compound; case; theory; remark; result
coherent periodic TiO₂/SiO₂ multilayer in the anatase structure with (001)-oriented layers; 2 and 2 cation planes in turn, stress-free, space group P21/m; r2SCAN+rVV10; not checked against measurements; "mean bond distance around Si 1.779 angstrom; shortest Si–ligand distance 1.719 angstrom; effective CN of Si atoms 5.9; max. Si displacement from ideal site 0.15 angstrom; mean bond distance around Ti 1.925 angstrom; shortest Ti–ligand distance 1.881 angstrom"
(213̄0) 180° domain wall in wurtzite SiC; an IDB* with a kink every 2½ cells, whose step moves those kinks; r2SCAN+rVV10; -; "⟨d(Si)⟩ in the domain interior 1.885 angstrom; mean Si bond length at the domain wall 1.875 angstrom; mean bond length of Si at the moving wall's transition state 1.871 angstrom"